Calculations on the reaction Al* + 3 F* + 3 HBr(g) → Al vacancy + AlBr3(g) + 3 HF(g) at a top Al atom (originally bonded to 5 F) on α-AlF3, (11-20) surface (1.39 nm² supercell) with HSE06-D3(BJ)//r²SCAN+rVV10 (remark: r2SCAN+rVV10 missed its lab check on which materials etch) yield an overall reaction energy per atom removed of 4.30 eV.

With HSE06-D3(BJ)//r²SCAN+rVV10, we obtain for the reaction Y* + 3 F* + HBr(g) → Y vacancy + YF2Br(g) + HF(g) at a top Y atom (originally bonded to 8 F) on YF3 surface with (010) orientation (1.66 nm² supercell) (remark: r2SCAN+rVV10 missed its lab check on which materials etch) an overall reaction energy per atom removed of 5.84 eV.

Calculations on the reaction Zr* + 4 F* + Hacnac(g) → Zr vacancy + ZrF3(acnac)(g) + HF(g) (acnac = 4-iminopent-2-en-2-olate) at a top Zr atom (originally bonded to 6 F; already out on the surface, 6.4 Å from its lattice site) on fluorinated m-ZrO2(-111), F areal density 18.0 × 10¹⁴ cm⁻² (1.33 nm² supercell with the surface rebuilt) with RPBE//r²SCAN+rVV10 (remark: r2SCAN+rVV10 missed its lab check on which materials etch; the surface has many rebuilt forms, and lower ones may exist; the surface is metastable, as it has a lower form) yield an overall reaction energy per atom removed of 1.09 eV.

With HSE06-D3(BJ)//r²SCAN+rVV10, we obtain for the reaction Hf* + 4 F* + 3 HI(g) → HfFI3(g) + 3 HF(g) at the added Hf atom (originally bonded to 6 F) on HfF4(100) with one added HfF4 unit (1.52 nm² cell) (remark: r2SCAN+rVV10 missed its lab check on which materials etch) an overall reaction energy per atom removed of 2.34 eV.

With HSE06-D3(BJ)//r²SCAN+rVV10, we obtain for the reaction Cd* + 2 F* + HBr(g) → Cd vacancy + CdFBr(g) + HF(g) at a top Cd atom (originally bonded to 7 F) on CdF2 surface with (111) orientation (1.50 nm² supercell) (remark: r2SCAN+rVV10 missed its lab check on which materials etch) an overall reaction energy per atom removed of 3.02 eV.

Calculations on the etch reaction ZrF4(s) + 3 Hdmae(g) → ZrF(dmae)3(g) + 3 HF(g) (dmae = 2-dimethylaminoethoxide) of solid ZrF4 [C2/c] with ωB97M-V//r²SCAN+rVV10 (remark: only r2SCAN+rVV10 has a lab check's verdict) yield an overall reaction energy per atom removed of 2.54 eV.

With HSE06-D3(BJ)//r²SCAN+rVV10, we obtain for the reaction Sn* + 4 F* + 4 CH3SH(g) → Sn vacancy + Sn(SCH3)4(g) + 4 HF(g) at a top Sn atom (originally bonded to 5 O and 1 F) on fluorinated (110) face of rutile-phase SnO2 carrying 9.3 fluorine atoms per square nanometer (1.29 nm² supercell) (remark: r2SCAN+rVV10 missed its lab check on which materials etch; sensitive to the slab's thickness) an overall reaction energy per atom removed of 4.64 eV.

With r²SCAN+rVV10, we obtain for the reaction Hf* + 4 F* + SiI4(g) → Hf vacancy + HfF3I(g) + SiFI3(g) at a top Hf atom (originally bonded to 6 F) on non-crystalline HfOF2 (1.39 nm² supercell) (remark: this method missed its lab check on which materials etch; one site of one small amorphous model) an overall reaction energy per atom removed of 2.69 eV.

Calculations on the reaction Y* + 3 F* + Ga(NMe2)3(g) → Y vacancy + YF2(NMe2)(g) + GaF(NMe2)2(g) at a top Y atom (originally bonded to 3 O and 3 F) on fluorinated bixbyite Y2O3(111), with 3.1 F per nm² (1.94 nm² cell) with ωB97M-V//r²SCAN+rVV10 (remark: r2SCAN+rVV10 missed its lab check on which materials etch) yield an overall reaction energy per atom removed of 9.73 eV.

With HSE06-D3(BJ)//r²SCAN+rVV10, we obtain for the etch reaction MgO(s) + 2 HCl(g) + 2 CH3CN(g) → MgCl2(CH3CN)2(g) + H2O(g) of solid MgO [Fm-3m] (remark: only r2SCAN+rVV10 has a lab check's verdict) an overall reaction energy per atom removed of -0.27 eV.

With r²SCAN+rVV10, we obtain for the etch reaction SrF2(s) + TMEDA(g) → SrF2(TMEDA)(g) (TMEDA = tetramethylethylenediamine) of solid SrF2 [Fm-3m] an overall reaction energy per atom removed of 3.10 eV.

With ωB97M-V//r²SCAN+rVV10, we obtain for the reaction In* + 3 F* + iPrOH(g) → In vacancy + InF2(OiPr)(g) + HF(g) at a top In atom (originally bonded to 6 F) on InF3 surface with (01-12) orientation (1.17 nm² supercell) (remark: r2SCAN+rVV10 missed its lab check on which materials etch) an overall reaction energy per atom removed of 5.07 eV.